First-principles data

formula, symmetry, functional, theoretical band gap Eg [eV]
Ba2GaRuO6, "Fm-3m, no. 225", HSE06, 2.2
C8H16HgN6S2, C2/c, HSE06, 4.8